Computed values

| Crystal | Space group | Functional | Remark | Enthalpy of mixing ΔH_mix from the I422 end members Hf4GeSi and Zr4GeSi [meV/atom] |
|---|---|---|---|---|
| Zr2Hf2GeSi | No. 5 | BLYP | doubtful: it includes the strain energy of another functional's geometry | 0.426 |